Simulation summary

When NiPt4WMoSi5 (space group Pm, monoclinic) is calculated with LAK (remark: doubtful: it includes the strain energy of another functional's geometry), the energy of mixing from Mo2Pt4NiSi5 and W2Pt4NiSi5 in the Pm structure is -3.896 meV/atom.